formula, space group, system, method, result
As2 Hf6 Pd1, "P31m, #157", "Ta(Hf) (4-fold site), 1 in 18", PET-OMAD-S (machine-learned potential), ΔE_sub 0.5 eV
Ti5 Zr1, "P-62m, #189", "(10-10) surface plane, 4.4 Å film", r2SCAN, density of states within about 0.2 eV of the Fermi energy 1.713 states/eV per atom
O8 Pt1 S2, "C2/m, #12", "Cu(i)^{0}, 33-atom cell, from the pure elements", r2SCAN+rVV10, defect formation enthalpy ΔH_f -0.5 eV
Cs1 H2 K1 Pd1, "I4mm, #107", "v(H)^{0} (5-fold site), 25-atom cell, from the pure elements", PBEsol, defect formation enthalpy ΔH_f 1.5 eV
Cd2 Hg2 S5 Zn1, "I-4m2, #119", -, PBEsol, min. optical phonon freq. at Γ (imag. as negative) 27.07 1/cm
In4Ga3P3Sb4, P1, "Al substituting for In (site 2 of 4), 1 in 8", PBEsol, calculated HOMO-LUMO gap 0.046 eV
TiTa2AlC2, P63/mmc, "Sn substituting for Al, 1 in 8", HSE06, ΔE_sub 0.8 eV
Cd3Hg2S2Te3, Cm, "(010) surface, 8.8 Å film", HSE03, calculated energy band gap 1.8 eV
Ni1 S2, -, "Pt(Ni) in a sheet, 1 in 8", HSE06, electron affinity χ 3.9 eV
B2 SmTl, -, "(110) surface plane, 5.5 Å film", PBEsol, specific surface energy 0.7 J/m2
Hf1 N3 Nb1 Ti1, "P3m1, #156", "(11-20) surface plane, 6.2 Å film", PBEsol, workfunction 3.3 eV
Mg1 O5 Sn2, "Cmc2_1, #36", "v(O)^{0} (site 4 of 5), 32-atom cell, from the pure elements", SevenNet-0 (machine-learned potential), defect formation enthalpy ΔH_f 4.1 eV
BaPdCl4, Pbcn, "Cu substituting for Pd, 1 in 4", HSE12s, calculated largest energy gap near the Fermi level 3.495 eV; calculated HOMO-LUMO gap 3.495 eV; total magnetic moment per cell 1 μB; maximum spin magnetic moment on a single atom 0.720 μB
Al2 Sc1 Si1, "I-4m2, #119", -, LDA, density of states within about 0.4 eV of the Fermi energy 0.365 states/eV per atom
Sr3Cu4Al2, C2/m, "(110) surface, 12.0 Å film", PBEsol, density of states within about 0.2 eV of the Fermi energy 0.658 states/eV per atom
KRh2As2, I4/mmm, -, r2SCAN, volume per atom 21 Å³ per atom